Calculations on monoclinic Mg₃BeGe₄P₈ (space group C2) with HSE06 yield a strong optical absorption onset E_onset at 10 μm⁻¹ of 2.964 eV, a 589 nm reflectivity of 26.64 %, a 589 nm refractive index of 3.134, an extinction coefficient at 589 nm of 0.010, a 193 nm refractive index of 2.212 and an extinction coefficient at 193 nm of 2.561.
With PBEsol, we obtain for Mg4N2HF (space group Imma) a strong optical absorption onset E_onset at 10 μm⁻¹ of 3.517 eV, a 589 nm reflectivity of 15.87 %, a 589 nm refractive index of 2.322, an extinction coefficient at 589 nm of 0.064, a 193 nm refractive index of 1.957 and an extinction coefficient at 193 nm of 1.129.
With LDA, we obtain for Cu2CdGeSe2S2 (space group Fmm2) a strong optical absorption onset E_onset at 10 μm⁻¹ of 1.298 eV, a 589 nm reflectivity of 27.46 %, a 589 nm refractive index of 2.868, an extinction coefficient at 589 nm of 0.924, a 193 nm refractive index of 2.022 and an extinction coefficient at 193 nm of 1.959.
With PBEsol, we obtain for BaTiAs2O8 (space group P-3) a strong optical absorption onset E_onset at 10 μm⁻¹ of 3.362 eV, a 589 nm reflectivity of 14.28 %, a 589 nm refractive index of 2.215, an extinction coefficient at 589 nm of 0.000, a 193 nm refractive index of 1.779 and an extinction coefficient at 193 nm of 0.951.
With TASK, we obtain for monoclinic MgCdHf₂Ti₂O₁₀ (space group Cm) a strong optical absorption onset E_onset at 10 μm⁻¹ of 4.366 eV, a 589 nm reflectivity of 11.15 %, a 589 nm refractive index of 2.003, an extinction coefficient at 589 nm of 0.000, a 193 nm refractive index of 2.135 and an extinction coefficient at 193 nm of 0.520.
With r2SCAN, we obtain for orthorhombic ScVO₄ (space group Cmcm) a strong optical absorption onset E_onset at 10 μm⁻¹ of 4.010 eV, a 589 nm reflectivity of 15.07 %, a 589 nm refractive index of 2.269, an extinction coefficient at 589 nm of 0.000, a 193 nm refractive index of 2.153 and an extinction coefficient at 193 nm of 1.173.
Calculations on orthorhombic Sn₂ZnO₃ (space group Pmn2₁) with HSE06 yield a strong optical absorption onset E_onset at 10 μm⁻¹ of 2.555 eV, a 589 nm reflectivity of 19.29 %, a 589 nm refractive index of 2.567, an extinction coefficient at 589 nm of 0.004, a 193 nm refractive index of 1.496 and an extinction coefficient at 193 nm of 0.802.
With r2SCAN, we obtain for rhombohedral In₃Ga₃PAs₅ (space group R3) a strong optical absorption onset E_onset at 10 μm⁻¹ of 2.033 eV, a 589 nm reflectivity of 34.81 %, a 589 nm refractive index of 3.796, an extinction coefficient at 589 nm of 0.540, a 193 nm refractive index of 1.210 and an extinction coefficient at 193 nm of 2.517.
Calculations on tetragonal Ca₆SnSiO₂ (space group P4/mmm) with r2SCAN yield a strong optical absorption onset E_onset at 10 μm⁻¹ of 0.456 eV, a 589 nm reflectivity of 28.18 %, a 589 nm refractive index of 2.999, an extinction coefficient at 589 nm of 0.844, a 193 nm refractive index of 1.089 and an extinction coefficient at 193 nm of 1.627.
With PBEsol, we obtain for monoclinic YInCu₂Sn₂S₆ (space group C2) a strong optical absorption onset E_onset at 10 μm⁻¹ of 1.563 eV, a 589 nm reflectivity of 38.28 %, a 589 nm refractive index of 3.937, an extinction coefficient at 589 nm of 1.069, a 193 nm refractive index of 1.598 and an extinction coefficient at 193 nm of 2.054.
Calculations on monoclinic Ga₂Al₂BP₅ (space group Cm) with SCAN yield a strong optical absorption onset E_onset at 10 μm⁻¹ of 3.422 eV, a 589 nm reflectivity of 28.59 %, a 589 nm refractive index of 3.297, an extinction coefficient at 589 nm of 0.038, a 193 nm refractive index of 1.701 and an extinction coefficient at 193 nm of 3.043.
With HSE06, we obtain for orthorhombic Mg₂CdS₂Se (space group Cmc2₁) a strong optical absorption onset E_onset at 10 μm⁻¹ of 4.554 eV, a 589 nm reflectivity of 13.44 %, a 589 nm refractive index of 2.158, an extinction coefficient at 589 nm of 0.000, a 193 nm refractive index of 2.503 and an extinction coefficient at 193 nm of 1.356.